Calculated properties

Formula & Symmetry & Case & lab value & Theory & Remark & Result \\
\hline
Si$_{5}$C$_{3}$Ge$_{2}$ & No. 44 & gallium-for-silicon substitution (site 3 of 3), 20% Ga & - & MS2 & doubtful & mean density of states in a window of roughly ±0.4 eV centred on E$_{F}$ 0.071 states/eV per atom \\
ScGa$_{3}$Al$_{2}$N$_{6}$ & No. 8 & neutral gallium-site vacancy (site 3 of 3), 36-atom cell & - & HSE & - & calculated largest gap near E$_{F}$ 1.482 eV; calculated energy separation between the highest filled and lowest empty states 1.246 eV; net spin magnetic moment per cell 3 Bohr magnetons; highest spin magnetic moment among all atomic sites 0.576 Bohr magnetons \\
Al$_{4}$AsP$_{3}$ & No. 215 & neutral native arsenic interstitial, 32-atom cell & - & r²SCAN & doubtful & net spin magnetic moment per cell 0.985 Bohr magnetons \\
HfSnSe4 & C2/m & - & - & PBE+D3(BJ) & - & heat of formation -0.80 eV atom⁻¹ \\
CuSn3O4 & - & sheet & - & PET-OMat-S (machine-learned potential) & doubtful: the cell and its end members may not have kept one structure & E$_{mix}$ (reference: SnO and CuO sheets of the same type) 10.11 meV atom⁻¹ \\
Si$_{9}$C$_{8}$N & No. 160 & far pair & - & GGA-PBE & doubtful: it includes the strain energy of another functional's geometry & defect–defect interaction energy (negative if attractive) 0.003 eV \\
chalcopyrite MgSiAs2 & I-42d & (110) surface, 8.4 Å film & - & HSE06@PBE & - & electron affinity 4.05 eV \\
CuBiOTe & No. 129 & zinc-for-copper substitution, 1 in 8 & - & LDA+U & - & mean density of states in a window of roughly ±0.4 eV centred on E$_{F}$ 0.113 states/eV per atom \\
K$_{3}$SbTe$_{4}$ & No. 217 & phosphorus-for-tellurium substitution, 1 in 16 & - & B3LYP & - & net spin magnetic moment per cell 1 Bohr magnetons; highest spin magnetic moment among all atomic sites 0.328 Bohr magnetons \\
Sc$_{2}$InGaO$_{6}$ & No. 164 & (10-10) surface, 5.8 Å film & - & GGA-PBEsol & - & calculated minimum direct energy gap 1.815 eV \\
2H-TaS$_{2}$ & - & chlorine-for-sulfur substitution, 25% Cl & - & optB88-vdW & doubtful & mean density of states in a window of roughly ±0.4 eV centred on E$_{F}$ 0.364 states/eV per atom \\
PtPdS$_{4}$ & No. 10 & 2D sheet, 1 layer & - & rev-vdW-DF2 & - & energy of cleavage 0.42 J/m^2 \\
ScInN$_{2}$ & No. 166 & neutral scandium-site vacancy, 32-atom cell, from the pure elements & - & BLYP & doubtful: it includes the strain energy of another functional's geometry & E$_{f}$ 8.44 eV \\
HfOS & No. 198 & - & - & r²SCAN & - & calculated largest gap near E$_{F}$ 3.266 eV; calculated energy separation between the highest filled and lowest empty states 3.266 eV \\
C15 Laves phase BaPd2 & Fd-3m & neutral N interstitial, 24-atom cell & - & GGA-PBE & doubtful & mean density of states in a window of roughly ±0.4 eV centred on E$_{F}$ 0.313 states/eV per atom \\
TiSnS$_{2}$Se$_{2}$ & No. 10 & - & - & PET-OMat-S (machine-learned potential) & doubtful: it includes the strain energy of another functional's geometry & heat of formation -0.70 eV atom⁻¹ \\
Pd$_{7}$Ga$_{3}$ & No. 12 & - & - & GGA-PBE & - & mean density of states in a window of roughly ±0.2 eV centred on E$_{F}$ 0.301 states/eV per atom \\
TiRuGe & No. 129 & (001) surface, 6.1 Å film & - & GGA-PBE & doubtful: it includes the strain energy of another functional's geometry & γ$_{surf}$ 0.91 J/m^2 \\
SrNi$_{2}$Ge$_{2}$ & No. 139 & (100) surface, 8.3 Å film & - & GGA-PBEsol & - & mean density of states in a window of roughly ±0.2 eV centred on E$_{F}$ 0.562 states/eV per atom \\
L12 NbRu$_{3}$ & - & - & - & GGA-PBE & - & mean density of states in a window of roughly ±0.4 eV centred on E$_{F}$ 1.114 states/eV per atom \\
Ag$_{2}$S & No. 63 & (100) surface, 9.2 Å film & bulk Ag2S (P21/c): band gap = 0.9 eV (300 K) & LDA & - & calculated bandgap 1.86 eV \\
HgTe & - & (110) film, about 7 Å thick & - & GGA-PBEsol & - & calculated bandgap 0.69 eV \\
tetragonal ZrO$_{2}$ & - & nitrogen-for-oxygen substitution, 1 in 16 & undoped ZrO2 (tetragonal, P42/nmc): band gap = 5.8 eV & GGA-PBEsol & doubtful: the cells may differ in a second way, such as a distortion that only some of them made, so their differences needn't come from the stated change & calculated largest gap near E$_{F}$ 1.955 eV; calculated energy separation between the highest filled and lowest empty states 0.849 eV \\
Ga3Al2As2Sb3 & Cm & neutral Sb-on-Al antisite (next to 4 Sb), 30-atom cell & - & HSE03 & - & net spin magnetic moment per cell 0.021 Bohr magnetons; highest spin magnetic moment among all atomic sites 0.005 Bohr magnetons \\
In3GaSb2P2 & Amm2 & - & - & GGA-PBEsol & - & bulk modulus B$_{0}$ 54 GPa \\
Mn$_{2}$SbPSe$_{6}$ & No. 146 & 2D sheet, 1 layer & - & rVV10 & - & calculated bandgap 0.00 eV \\
zinc-blende GaP & No. 216 & - & formation enthalpy = -102 kJ/mol, or -0.529 eV/atom (cubic) & GGA-PBEsol & - & heat of formation -0.41 eV atom⁻¹ \\
tr3-CaSi$_{2}$ & - & (10-11) surface, 19.4 Å film & - & r²SCAN & - & mean density of states in a window of roughly ±0.2 eV centred on E$_{F}$ 0.309 states/eV per atom \\
BiSbTe$_{3}$ & No. 12 & - & - & r²SCAN+D3(BJ) & - & cell volume per atom 33.9 A^3/atom \\
2H-GeC & - & cobalt-for-germanium substitution, 1 in 24 & - & PBEsol0 & doubtful & calculated largest gap near E$_{F}$ 1.483 eV \\
NbSn$_{2}$ & No. 70 & (010) surface, 7.4 Å film & - & LDA & - & mean density of states in a window of roughly ±0.2 eV centred on E$_{F}$ 0.717 states/eV per atom \\
Ge3C & P3m1 & (11-20) surface, 5.4 Å film & - & GGA-PBEsol & - & WF 4.73 eV \\